When Ba₈Sb₃AsI₄ (space group R3̄m, no. 166) is calculated with r2SCAN+rVV10, the size of the As NMR quadrupolar coupling CQ is 23.7 MHz and the max. NQR freq. (As) is 11.8 MHz.
We ran r2SCAN meta-GGA on Sr2Mg3AlSn4 (space group P-4m2) and found that its size of the Al NMR quadrupolar coupling CQ is 2.65 MHz and its max. NQR freq. (Al) is 0.796 MHz.
We ran r2SCAN meta-GGA on Ba₃Bi₂MgO₉ (space group P3̄m1, no. 164) and found that its size of the Mg NMR quadrupolar coupling CQ is 0.277 MHz and its max. NQR freq. (Mg) is 0.083 MHz.
We ran r2SCAN+U+rVV10 on CsKMnCl₄ (space group P2₁/m, no. 11) and found that its size of the K NMR quadrupolar coupling CQ is 2.02 MHz, its max. NQR freq. (K) is 1.09 MHz, its EFG Vzz (Mn) is -1.39 ×10²¹ V/m², its manganese electric field gradient (EFG) asymmetry parameter is 0.83, its size of the Mn NMR quadrupolar coupling CQ is 11.1 MHz and its max. NQR freq. (Mn) is 3.01 MHz.